r2SCAN run on Si atom at the Σ3 twist boundary on the (110) plane of bcc W, area per solute atom of 0.85 nm² (remark: this method missed its lab check) finished: minimum segregation energy over all sites, relative to a substitutional site in bulk W (negative if bound) = -0.35 eV